Simulation summary

Within HSE06 hybrid DFT, oxygen vacancy in amorphous In–Ga–O (In:Ga = 3:1) (Fermi level at the conduction band minimum, against ½O2) (remark: a learned potential made the glass; not checked against measurements) is found to have a standard deviation of the formation energy over sites, charge state +2 of 0.52 eV.
interstitial H in amorphous Ga-Sn-Zn oxide (Ga:Sn:Zn = 1:2:4) (Fermi level at the conduction band minimum, against ½H2) was studied in r2SCAN meta-GGA (remark: a learned potential made the glass; not checked against measurements), where its standard deviation of the formation energy over sites, charge state +1 equals 0.21 eV, its standard deviation of the formation energy over sites, charge state -1 equals 0.33 eV and its formation energy standard deviation across sites (charge -1, -1 state restricted to the hydride) equals 0.30 eV.
hydrogen interstitial (H_i) in amorphous In-Sc oxide with In:Sc = 5:1 (Fermi level at the conduction band minimum, against ½H2) was studied in HSE06 (relaxed in HSE06) (remark: a learned potential made the glass; not checked against measurements; some of its traps are shallow in r2SCAN, and may ionise in a larger cell), where its standard deviation of the formation energy over sites, charge state -1 equals 0.47 eV.
Within HISS, an O vacancy in amorphous In-Ga-Zn oxide (In:Ga:Zn = 2:1:3) (Fermi level at the conduction band minimum, against ½O2) (remark: a learned potential made the glass; not checked against measurements) is found to have a standard deviation of the formation energy over sites, charge state +2 of 0.81 eV.
Within HISS, H at an interstitial site in amorphous In-Ga-Mg oxide (In:Ga:Mg = 1:1:1 at. ratio) (Fermi level at the conduction band minimum, against ½H2) (remark: a learned potential made the glass; not checked against measurements; some of its traps are shallow in r2SCAN, and may ionise in a larger cell) is found to have a standard deviation of the formation energy over sites, charge state -1 of 0.44 eV.
O at an interstitial site in amorphous InGaZnO4 formed by cooling at 3 K/ps (Fermi level at the conduction band minimum, against ½O2) was studied in HSE06 (relaxed in HSE06) (remark: a learned potential made the glass; not checked against measurements, and a related check on crystals missed), where its standard deviation of the formation energy over sites, charge state -1 equals 0.20 eV and its standard deviation of the formation energy over sites, charge state -2 equals 0.33 eV.
the Cl_O defect in a-In-Zn-O (In/Zn = 2/1) (Fermi level at the conduction band minimum, against ½Cl2 and ½O2) was studied in HSE06 hybrid DFT (remark: a learned potential made the glass; not checked against measurements; some sites trap no further electrons), where its standard deviation of the formation energy over sites, charge state +1 equals 0.44 eV.
F on O's site in amorphous In-Zn oxide (In:Zn = 1:5) (Fermi level at the conduction band minimum, against ½F2 and ½O2) was studied in r2SCAN meta-GGA (remark: a learned potential made the glass; not checked against measurements), where its standard deviation of the formation energy over sites, charge state +1 equals 0.41 eV.
one H substituting for O in amorphous In-Sn-Zn oxide (In:Sn:Zn = 4:1:1) (Fermi level at the conduction band minimum, against ½O2 and ½H2) was studied in DD-PBE0 (remark: a learned potential made the glass; not checked against measurements; some of its traps are shallow in r2SCAN, and may ionise in a larger cell; at some sites another trap is over 1 eV lower), where its standard deviation of the formation energy over sites, charge state -1 equals 0.70 eV.
Within DD-PBE0, H_O (one H on an O site) in amorphous SnO2 (Fermi level at the conduction band minimum, against ½O2 and ½H2) (remark: a learned potential made the glass; not checked against measurements) is found to have a standard deviation of the formation energy over sites, charge state +1 of 0.45 eV.
oxygen vacancy in amorphous In–Hf–O (In:Hf = 5:1) (Fermi level at the conduction band minimum, against ½O2) was studied in DD-PBE0 (remark: a learned potential made the glass; not checked against measurements), where its standard deviation of the formation energy over sites, charge state +2 equals 0.53 eV.
hydrogen interstitial (H_i) in amorphous In-Si oxide with In:Si = 14:1 (Fermi level at the conduction band minimum, against ½H2) was studied in HSE06 hybrid DFT (remark: a learned potential made the glass; not checked against measurements; some of its traps are shallow in r2SCAN, and may ionise in a larger cell), where its standard deviation of the formation energy over sites, charge state -1 equals 0.48 eV.
an O vacancy in amorphous In-Ti oxide (In:Ti = 5:1) (Fermi level at the conduction band minimum, against ½O2) was studied in HISS (remark: a learned potential made the glass; not checked against measurements; single trapped electrons weren't searched, and may be lower in hybrids; some of its traps are shallow in r2SCAN, and may ionise in a larger cell), where its standard deviation of the formation energy over sites, charge state 0 equals 0.65 eV.
Within DD-PBE0, interstitial H in amorphous In-Al oxide (In:Al = 2:1) (Fermi level at the conduction band minimum, against ½H2) (remark: a learned potential made the glass; not checked against measurements) is found to have a standard deviation of the formation energy over sites, charge state +1 of 0.17 eV and a formation energy standard deviation across sites (charge -1, -1 state restricted to the hydride) of 0.25 eV.
Within r2SCAN meta-GGA, a substitutional H on an O site in amorphous indium antimony oxide (In/Sb = 5/1) (Fermi level at the conduction band minimum, against ½O2 and ½H2) (remark: a learned potential made the glass; not checked against measurements) is found to have a standard deviation of the formation energy over sites, charge state +1 of 0.33 eV.
Within HISS, H at an interstitial site in amorphous Al-Sn-Zn oxide (Al:Sn:Zn = 1:2:4 at. ratio) (Fermi level at the conduction band minimum, against ½H2) (remark: a learned potential made the glass; not checked against measurements) is found to have a standard deviation of the formation energy over sites, charge state +1 of 0.36 eV and a formation energy standard deviation across sites (charge -1, -1 state restricted to the hydride) of 0.41 eV.
Within r2SCAN meta-GGA, interstitial Cl in amorphous Ga-Zn oxide (Ga:Zn = 1:2) (Fermi level at the conduction band minimum, against ½Cl2) (remark: a learned potential made the glass; not checked against measurements) is found to have a standard deviation of the formation energy over sites, charge state -1 of 0.29 eV.